CoPt₂ intermetallic (I4/mmm), (110) surface, 9.6 Å thick by r2SCAN → N(E) within ~0.2 eV of E_F 0.823 states/eV per atom, spin polarization near the Fermi level -50.70 %, maximum local spin moment 2.316 Bohr magnetons
HfWO₄ (hafnium tungsten oxide) (P4/nmm), (100) surface, 5.3 Å thick by r2SCAN (remark: doubtful: the cells may differ in a second way, such as a distortion that only some of them made, so their differences needn't come from the stated change) → N(E) within ~0.2 eV of E_F 0.530 states/eV per atom